{"compound": "Ti6Si8TeS", "space_group": "Imm2", "system": "(001) surface", "method": "DFT (r2SCAN)", "surface energy [J/m²]": 0.14}
{"compound": "NaMo₈Sb", "space_group": "P4/nmm", "method": "r2SCAN+rVV10", "net magnetic moment [μB per atom]": 0.00}
{"compound": "trigonal yttrium oxysulphide", "method": "r2SCAN+rVV10", "volume [Å³ per atom]": 16.3}
{"compound": "ScAsO₄ (scandium arsenate)", "space_group": "P2₁/c", "method": "r2SCAN+rVV10", "volume [Å³ per atom]": 10.3}